DFT results

| Formula | System | Method | Remark | Surface preparation energy (distortion to the adsorption geometry) [eV] | Energy cost of distorting the adsorbate from its free geometry to its adsorbed geometry [eV] | Interaction energy of adsorbate and substrate frozen in their adsorbed geometries [eV] | Adsorption energy contribution from nonlocal vdW correlation [eV] |
|---|---|---|---|---|---|---|---|
| AlMe2Cl adsorbed on AlN(0001), with three F for every four top Al atoms | adsorbed as the whole molecule, 1.00 per square nanometre | r2SCAN+rVV10 | the slab has an unscreened polarization field; at best metastable, as a reacted form is lower in r2SCAN+rVV10; a bond of the surface opens | 1.67 | 1.90 | -6.95 | -0.41 |
| Zr(NEtMe)4 adsorbed on bare monoclinic ZrO2(-111) | adsorbed as the whole molecule, 0.75 per square nanometre | r2SCAN+rVV10 | - | 1.36 | 2.60 | -7.53 | -1.31 |